Formula; Symmetry; Method; Result
MnCu2YSr2O7; Ima2; r²SCAN+U; "shortest Mn–O distance 1.86 Å; shortest Cu–O distance 1.91 Å; shortest Y–O distance 2.38 Å; shortest Sr–O distance 2.46 Å"
Ag4SBr2; P21/m; r²SCAN with spin–orbit coupling; "valence-band spin-splitting energy 0.00 meV; linear spin-splitting coefficient for holes 0.00 eV Å; conduction-band spin splitting 0.00 meV; coefficient α of the linear-in-k spin splitting in the conduction band 0.00 eV Å"